When a Ga atom (bonded to 5 O; 3.44 Å from the defect) at an O vacancy (charge 0; the missing O was bonded to 1 In and 2 Ga; nearest metals Ga at 1.7 Å, In at 1.9 Å, Ga at 2.4 Å, In at 3.3 Å and Ga at 3.4 Å) in a-InGaZnO₄ model prepared by cooling at 3 K/ps is calculated with r2SCAN (remark: not checked against measurements; a learned potential made the glass; with the core hole its sign may differ), the initial-state Ga 1s binding-energy shift (relative to its element's mean in the defect-free film) is 0.15 eV and the initial-state Ga 1s binding-energy shift (relative to the same atom without the defect) is 0.17 eV.

We ran r2SCAN on a Ga atom (bonded to 5 O; 3.94 Å from the defect) at an O vacancy holding one H (charge -1; as H on metal; the missing O was bonded to 1 In and 3 Ga; nearest metals In at 2.0 Å, Ga at 2.1 Å, Ga at 2.2 Å, Ga at 2.4 Å and Ga at 3.2 Å) in amorphous In-Ga oxide (In:Ga = 1:2) (remark: not checked against measurements; a learned potential made the glass; metals trap two of the electrons, and in HSE06 such forms are almost never as stable as charge +1; without the cell's charged background, about 0.2 eV higher per unit of positive charge; with the core hole its sign may differ) and found that its initial-state Ga 1s binding-energy shift (relative to its element's mean in the defect-free film) is 0.11 eV and its initial-state Ga 1s binding-energy shift (relative to the same atom without the defect) is 0.06 eV.

We ran r2SCAN on a Ga atom (with a share of the trapped electrons; neighbours O at 1.89, 1.91 and 1.94 Å; nearest metal Zn at 2.70 Å; 1.74 Å from the defect) at an O vacancy (charge 0; the missing O was bonded to 2 In, 1 Ga and 1 Zn; nearest metals Zn at 1.7 Å, Ga at 1.7 Å, In at 2.6 Å, In at 3.0 Å and In at 3.7 Å) in amorphous phase of In-Ga-Zn-O with 3:2:1 cation stoichiometry (remark: not checked against measurements; a learned potential made the glass; with the core hole its sign may differ) and found that its initial-state Ga 1s binding-energy shift (relative to its element's mean in the defect-free film) is -0.07 eV and its initial-state Ga 1s binding-energy shift (relative to the same atom without the defect) is 0.01 eV.

We ran r2SCAN on a Ga atom (bonded to 4 O; 3.62 Å from the defect) at interstitial H (charge +1; as a hydroxyl; nearest metals In at 2.3 Å, In at 2.6 Å, Zn at 2.6 Å, In at 2.6 Å and In at 2.8 Å) in amorphous phase of In-Ga-Zn-O with 4:1:1 cation stoichiometry (remark: not checked against measurements; a learned potential made the glass; without the cell's charged background, about 0.2 eV higher per unit of positive charge; with the core hole its sign may differ) and found that its initial-state Ga 1s binding-energy shift (relative to its element's mean in the defect-free film) is -0.09 eV and its initial-state Ga 1s binding-energy shift (relative to the same atom without the defect) is 0.03 eV.

When a Ga atom (bonded to 4 O; 2.99 Å from the defect) at an O vacancy holding one H (charge -1; as H on metal; the missing O was bonded to 3 In; nearest metals In at 1.7 Å, In at 2.1 Å, In at 2.3 Å, Ga at 3.0 Å and Zn at 3.1 Å) in amorphous In-Ga-Zn oxide (In:Ga:Zn = 4:2:3) is calculated with r2SCAN (remark: not checked against measurements; a learned potential made the glass; it may ionize in a larger cell; metals trap two of the electrons, and in HSE06 such forms are almost never as stable as charge +1; without the cell's charged background, about 0.2 eV higher per unit of positive charge; with the core hole its sign may differ), the initial-state Ga 1s binding-energy shift (relative to its element's mean in the defect-free film) is -0.48 eV and the initial-state Ga 1s binding-energy shift (relative to the same atom without the defect) is 0.04 eV.

We ran r2SCAN on a Ga atom (bonded to 4 O; 3.98 Å from the defect) at an O vacancy (charge 0; the missing O was bonded to 1 Ga and 3 Zn; nearest metals Zn at 1.5 Å, Zn at 1.6 Å, Zn at 1.9 Å, Ga at 2.6 Å and Zn at 3.1 Å) in amorphous phase of In-Ga-Zn-O with 1:3:6 cation stoichiometry (remark: not checked against measurements; a learned potential made the glass; includes a lasting rearrangement of the glass; with the core hole its sign may differ) and found that its initial-state Ga 1s binding-energy shift (relative to its element's mean in the defect-free film) is 0.17 eV and its initial-state Ga 1s binding-energy shift (relative to the same atom without the defect) is 0.28 eV.

We ran r2SCAN on a Ga atom (bonded to 4 O; 3.72 Å from the defect) at an O vacancy holding one H (charge +1; as H on metal; the missing O was bonded to 1 In, 1 Ga and 1 Zn; nearest metals Ga at 1.7 Å, Zn at 1.9 Å, In at 2.9 Å, Zn at 3.5 Å and Ga at 3.5 Å) in amorphous phase of In-Ga-Zn-O with 1:2:1 cation stoichiometry (remark: not checked against measurements; a learned potential made the glass; includes a lasting rearrangement of the glass; without the cell's charged background, about 0.2 eV higher per unit of positive charge; with the core hole its sign may differ) and found that its initial-state Ga 1s binding-energy shift (relative to its element's mean in the defect-free film) is -0.15 eV and its initial-state Ga 1s binding-energy shift (relative to the same atom without the defect) is -0.04 eV.

We ran r2SCAN on a Ga atom (bonded to 4 O; 3.59 Å from the defect) at an O vacancy holding one H (charge -1; as H on metal; the missing O was bonded to 2 In and 2 Zn; nearest metals Zn at 2.0 Å, In at 2.3 Å, In at 2.4 Å, Ga at 2.5 Å and Zn at 2.6 Å) in amorphous phase of In-Ga-Zn-O with 3:1:1 cation stoichiometry (remark: not checked against measurements; a learned potential made the glass; it may ionize in a larger cell; metals trap two of the electrons, and in HSE06 such forms are almost never as stable as charge +1; without the cell's charged background, about 0.2 eV higher per unit of positive charge; with the core hole its sign may differ) and found that its initial-state Ga 1s binding-energy shift (relative to its element's mean in the defect-free film) is 0.10 eV and its initial-state Ga 1s binding-energy shift (relative to the same atom without the defect) is 0.09 eV.